DFT-r2SCAN run on MoSi₂ (space group I4/mmm, #139), isolated 1.19 nm thick (101) slab, 12 atomic layers, both faces Si-terminated and cut 0.99 Å above the next Mo layer, with 7.4 F atoms/nm² adsorbed in an ordered layer on the top face (remark: not checked against measurements) finished: E_ads per F atom (vs. ½ F₂, negative = exothermic, ZPE excluded) = -4.23 eV
DFT-r2SCAN run on Al₃Sc (space group Pm-3m, #221), isolated 3.07 nm thick (111) slab, 13 atomic layers, with 3.5 F atoms/nm² adsorbed in an ordered layer on the top face (remark: not checked against measurements) finished: E_ads per F atom (vs. ½ F₂, negative = exothermic, ZPE excluded) = -4.62 eV